[r2SCAN meta-GGA] manganese aluminum nitride (MnAl₃N₄) (space group Cm, monoclinic), (1 1 0) face: surface energy = 2.04 J/m²
[r2SCAN meta-GGA] AgNbN2 (space group R-3m), (01-12) surface: surface energy = 0.70 J/m²
[DFT (PBEsol)] Cu2MnAl-type Fe₂CrGa(3 1 1) slab: surface energy = 2.53 J/m²
[r2SCAN meta-GGA] Sc2NiCu (space group P4/mmm), (103) surface, no spin: surface energy = 1.50 J/m²
[r2SCAN meta-GGA] Zr-Nb-Fe-Ni compound ZrNb₂Fe₄Ni (space group R3m, rhombohedral), (022̄1) face: surface energy = 2.36 J/m²
[r2SCAN meta-GGA] zirconium molybdenum nitride (ZrMoN₂) (space group Pnma, orthorhombic), (2 1 2) face: surface energy = 2.18 J/m²
[r2SCAN meta-GGA] La₃Mg₆Sb₇O₂₈(1 0 1̄) slab (space group P1̄, triclinic) (remark: may be polar): surface energy = 1.35 J/m²
[r2SCAN meta-GGA] cobalt palladium silicide (CoPd₅Si₂) (space group P1̄, triclinic), (1 1 0) face: surface energy = 1.56 J/m²